Simulation summary

| Crystal | Symmetry | System | lab value | Method | Result |
|---|---|---|---|---|---|
| Ag2CdSiS4 | I-42m | (100) surface, 13.8 Å film | - | SCAN+rVV10 | ionization potential 6.3 eV |
| As1 Fe4 Nb2 P3 Zr2 | #6 | - | - | HSE03 | calculated band gap 0.0 eV |
| RuGeSi | P4/nmm | (100) surface, 10.2 Å film | - | HSE06 | calculated band gap 0.0 eV |
| As2 Ca1 Cu2 Sr1(11-20) slab | #164 | 8.3 Å film | - | SevenNet-0 (machine-learned potential) | surface energy 0.7 J/m² |
| O14 Pb3 Te1 V2 Zn3 | #150 | - | band gap = 3.68 eV (trigonal) | HISS | calculated widest gap near the Fermi level 4.807 eV; calculated gap between filled and empty levels 4.807 eV |
| Al3 Ti2 Zn1 | #194 | - | - | PBEsol | bulk modulus 120 GPa |
| Hf2 S10 V1 Zr2 | #12 | Ga_Zr defect, 1 in 4 | - | rVV10 | density of states within about 0.4 eV of the Fermi level 0.156 states/eV per atom; spin polarisation near the Fermi level 63.85 %; net spin moment of the cell 1 μB; largest spin moment on one atom 0.636 μB |
| O1 Se1 Te1 | #11 | - | - | r2SCAN+D3(BJ) | lattice constant a 4.284 Å; lattice constant b 3.701 Å; lattice constant c 7.876 Å |